1. MgNiO2 (R-3m), (10-14) surface: DFT (r2SCAN) ionization potential 4.59 eV
2. Tl2GeTe4 (Pnma), (100) face: r2SCAN+rVV10 ionization potential 4.84 eV
3. Ba2Y2O5 (C2/m), (100) face: DFT (r2SCAN) ionization potential 3.50 eV
4. BiAsO3 (P2_1/c), (010) face: r2SCAN+D4 ionization potential 5.71 eV
5. FrNb3O8 (P2_1/m), (100) face: DFT (r2SCAN) ionization potential 6.61 eV
6. Li2Zn2Mo2O9 (P-3c1), (0001) face: DFT (r2SCAN) ionization potential 8.01 eV
7. NaAu3Hf2O6 (C2/m), (100) face: DFT (r2SCAN) ionization potential 5.32 eV
8. orthorhombic GeTe, (100) face: r2SCAN+rVV10 ionization potential 4.37 eV
9. GeSiB5 (C2/m), (31-2) face: r2SCAN+rVV10 ionization potential 5.17 eV
10. Li2Ca11Si4S14 (P-3m1), (0001) face: r2SCAN+rVV10 ionization potential 3.74 eV
11. Sr2HfTe4 (Pbam), (201) face: r2SCAN+rVV10 ionization potential 4.60 eV
12. Bi2MoO6 (Aea2), (110) face: DFT (r2SCAN) ionization potential 6.30 eV
13. ZnGeAsP (Cc), (010) face: DFT (r2SCAN) ionization potential 5.36 eV
14. ordered Ga0.25Al0.75As (R3m), (11-20) face: DFT (r2SCAN) ionization potential 5.50 eV
15. HgS (Pnma), (100) surface: r2SCAN+D4 ionization potential 5.53 eV [expt.: HgS (phase not stated): ionisation energy = 5.9 eV (photoelectric threshold)]
16. hexachlorobenzene (C6Cl6), (101) face: r2SCAN+rVV10 ionization potential 6.26 eV